Computed values

KGeAs in P6_3mc, no. 186
functional: r²SCAN+rVV10
bulk modulus B: 38 GPa